Calculated properties

PET-MAD, on structures that it relaxed and DFT didn't gives a Fe2Co2Al(01-15) slab (R-3m) (remark: on (01−15), O next to Fe, H to Co and Fe) an E_ads(dissociated H2O, adjacent fragments, MLIP//MLIP) of -1.52 eV.
r2SCAN+rVV10 predicts that PbTb2Se4 (P2/m) has a V/N of 30 Å3/atom.
r2SCAN gives ZrFe6Ge6 (P6/mmm) a formation energy of -0.2 eV per atom.
r2SCAN gives Ca5Ge3O11 (P-1) a static dielectric constant ε_0 of 11.
r2SCAN predicts that Ta2Nb3B6 (Cmmm) has a V/N of 11 Å3/atom.
DD-RSH-CAM with spin-orbit coupling predicts that Ag2ZnSiTe4 (I-4) has a theoretical excess of the smallest direct bandgap over the fundamental bandgap at the DD-RSH-CAM level of 0.00 eV.
r2SCAN predicts that CaHf15O31 (P1) has a total magnetic moment per atom of 0.0 Bohr magnetons per atom.
r2SCAN+rVV10 gives Y4ZnTe3 (Cmcm) a V/N of 28 Å3/atom.